Computed values

InGaZnO4 in the amorphous phase, Ga atom (bonded to 4 O; 3.32 Å from the defect) at an O vacancy (charge 0; the missing O was bonded to 1 In, 1 Ga and 2 Zn; nearest metals Zn at 1.5 Å, Ga at 2.0 Å, Zn at 2.3 Å, In at 2.9 Å and Ga at 3.3 Å) | r2SCAN meta-GGA (remark: not checked against measurements; a learned potential made the glass; with the core hole its sign may differ) | Ga 1s binding energy shift in the initial-state approximation, relative to the Ga mean in the pristine film -0.04 eV | initial-state ΔBE(Ga 1s) vs. the same atom without the defect -0.04 eV